Calculated properties

Formula, Space group, System, Theory, Remark, Average electron effective mass [m_0]
Ti2Ni2InSb, I-42d, -, r2SCAN+rVV10, doubtful, 0.74
Mo2O2ICl7, P1, -, r2SCAN+rVV10, -, 1.44
C16N8H48Br3Cl, P1, -, LDA, -, 1.08
CaCdI4, No. 12, "free-standing 2D crystal, 1 layer", r2SCAN+D3(BJ), -, 0.45
NaLi2Sc6Nb3N12, Fmm2, -, r²SCAN, -, 0.53
SrMg2P2O8, No. 147, -, rMS-RPBEl, -, 0.51
Bi2VSbO8, No. 82, -, r²SCAN, -, 2.29
Cs2ReFBr5, I4mm, -, r²SCAN, not the ground state, 1.55
Bi2Sb4SeTe8, No. 8, -, PBEsol+D3, -, 0.12
Hf2S2TeSe, -, free-standing 2D crystal, GGA-PBEsol, doubtful: the gap is so narrow that the bands may be inverted, 0.43
Cd4ZnSeTe4, No. 8, -, LDA, -, 0.04
CrAlSe3, No. 36, -, rev-vdW-DF2, -, 0.74